Calculated properties

compound, space group, case, theory, result
defect chalcopyrite HgAl2Se4, No. 82, -, r²SCAN, elastic stiffness constant C16 1.0 GPa
CuPdP2O7, No. 15, T/K = 600, r²SCAN, a-axis κ_ph within one 100 nm crystallite 2.5 W/(m·K); b-axis κ_ph within one 100 nm crystallite 1.6 W/(m·K); intragrain lattice thermal conductivity along c for a grain size of 100 nm 2.1 W/(m·K)
Cd4TeSe3, R3m, -, r2SCAN+rVV10 and r2SCAN, effective LO phonon energy ħω_LO 24 meV
ordered CuAlSe1.5S0.5, No. 5, T/K = 600, r²SCAN, a-axis κ_ph within one 100 nm crystallite 1.6 W/(m·K); b-axis κ_ph within one 100 nm crystallite 1.5 W/(m·K); intragrain lattice thermal conductivity along c for a grain size of 100 nm 1.4 W/(m·K)